Computed values

compound  space group  case  functional  remark  log₁₀ c_eq (dissolved N atoms per host atom, T = 100 °C)  log₁₀ c_eq (dissolved N atoms per host atom, T = 400 °C)  log₁₀ c_eq (dissolved N atoms per host atom, T = 800 °C)
ruthenium oxide  P4_2/mnm  N_i defect, N kicks out one O and occupies its site, NH3 and H2 partial pressures of 1 bar each, neglecting compound formation  PBEsol on rescaled r2SCAN geometries  not checked against measurements; run without spin, though r2SCAN would give the crystal moments  -59.4  -32.1  -19.3